First-principles data

According to DFT-r2SCAN, monoclinic intermetallic V8Cr2Co (C2/m, no. 12) has an elastic constant (C11) of 285 GPa, an elastic constant (C12) of 180 GPa, an elastic constant (C13) of 189 GPa, an elastic constant (C22) of 290 GPa, an elastic constant (C23) of 184 GPa and an elastic constant (C33) of 277 GPa.
At the DFT-r2SCAN level, monoclinic ordered Mg0.5Zn0.5SiO3 (C2/c, no. 15) shows an elastic constant (C46) of 9.8 GPa.
At the DFT-r2SCAN level, Ba2Ca2Ni3C5 (C2/m) shows an elastic constant (C44) of 23.3 GPa, an elastic constant (C55) of 52.4 GPa, an elastic constant (C66) of 13.1 GPa, an elastic constant (C15) of -6.8 GPa, an elastic constant (C25) of -1.3 GPa and an elastic constant (C35) of -12.7 GPa.
According to r²SCAN+rVV10, La8Sb5Se (I-4) has an elastic constant (C16) of -0.9 GPa.